Simulation summary

When Mo (No. 229) (under [110] uniaxial tensile stress) is calculated with r²SCAN (remark: past the first instability in r2SCAN), the distance between the Mo-Mo neighbours that the load stretches most (at 37.5% tensile strain) is 3.413 Å.